DFT results

Calculations on the bond-breaking step CH3OH* → CH2OH* + hydrogen adatom on ruthenium (10-15) with a preadsorbed C2H5 density of 5.9 nm⁻² (1.35 nm² surface supercell) with harmonic transition-state theory on r2SCAN+rVV10//rev-vdW-DF2 (remark: the same calculation in rev-vdW-DF2 missed its lab check on clean surfaces' barriers; the layer rearranges into a higher form than its reference, and a lower one may exist; the layer rearranges into a lower form than its reference; the layer has a lower arrangement that the search missed; the barrier may be too high, as the path starts above the reactants' lowest state; the search may have missed a lower arrangement of the layer) yield a log10 of the reverse rate constant in s⁻¹ at 300 °C, per site at unit coverages of 2.8.
With harmonic transition-state theory on r2SCAN+rVV10//rev-vdW-DF2, we obtain for the reaction H2* → 2 H* on Ir(211) precovered with 2.2 hfac per nm² (1.82 nm² cell, hfac: hexafluoroacetylacetonate) (remark: the same calculation in rev-vdW-DF2 missed its lab check on clean surfaces' barriers; the saddle is mainly another motion than the bond's breaking) a log10 of the reverse rate constant in s⁻¹ at 300 °C, per site at unit coverages of 4.9.